According to PBEsol, P substituting for O (next to 1 Zn) in Sr2ZnO3 (Immm) (1 in 15) has an energy of substitution of 5.36 eV.
According to PET-OMat-S (machine-learned potential), substitutional iron on the platinum site (next to 2 Ga, 8 Pt and 2 Ti) in GaPt6Ti (P4/mmm, #123) (1 of 24 replaced) has an energy of substitution of 0.58 eV.
According to N12, substitutional mercury on the zinc site in CaF5Zn (C2/c, #15) (1 of 4 replaced) (remark: doubtful: it includes the strain energy of another functional's geometry) has an energy of substitution of 2.32 eV.
At the HSE06 level, substitutional sulfur on the arsenic site in AsIn4PSb2 (Amm2, #38) (1 of 4 replaced) (remark: doubtful: it includes the strain energy of another functional's geometry) shows an energy of substitution of 0.22 eV.
At the N12 level, Zn substituting for Ag in RaAgSF (P4/nmm) (1 in 8) shows an energy of substitution of 0.55 eV.
At the PBEsol level, substitutional chlorine on the bromine site (site 2 of 2) in Br3KTl2 (C2/m, #12) (1 of 15 replaced) shows an energy of substitution of -0.19 eV.
According to r2SCAN+SOC, substitutional gallium on the boron site in BNi2 (I4/mcm, #140) (1 of 8 replaced) has an energy of substitution of 1.44 eV.
At the r²SCAN level, substitutional tin on the lead site (5-fold site) in Cs3NaPb4 (P21/m, #11) (1 of 16 replaced) shows an energy of substitution of 0.03 eV.
According to r2SCAN+rVV10, Pb substituting for Al (site 6 of 6) in Al6PAsSb4 (P1) (1 in 24) (remark: doubtful) has an energy of substitution of 1.69 eV.
At the PET-OMAD-S (machine-learned potential) level, substitutional molybdenum on the tantalum site in N3Ta2W (P31m, #157) (1 of 12 replaced) shows an energy of substitution of 1.99 eV.
At the HSE06 level, substitutional mercury on the silver site in Ag2PRbS2Se2 (C2, #5) (1 of 8 replaced) (remark: doubtful: it includes the strain energy of another functional's geometry) shows an energy of substitution of 1.11 eV.
According to vdW-DF3-opt1, substitutional gallium on the cadmium site in BeCd3Se4 (P-43m, #215) (1 of 12 replaced) has an energy of substitution of 0.93 eV.
At the r²SCAN level, substitutional hafnium on the calcium site in CaMg3 (P63/mmc, #194) (1 of 12 replaced) shows an energy of substitution of 1.08 eV.
At the HSE06 level, substitutional oxygen on the nitrogen site in HfN (P63/mmc, #194) (1 of 24 replaced) (remark: doubtful: it includes the strain energy of another functional's geometry) shows an energy of substitution of -1.31 eV.
According to LDA, substitutional arsenic on the sulfur site (site 3 of 5) in S5Te2Zn7 (P1, #1) (1 of 10 replaced) (remark: doubtful: it includes the strain energy of another functional's geometry) has an energy of substitution of 2.33 eV.
At the vdW-DF level, substitutional antimony on the bismuth site in BiOPSr4 (I4mm, #107) (1 of 5 replaced) shows an energy of substitution of -0.40 eV.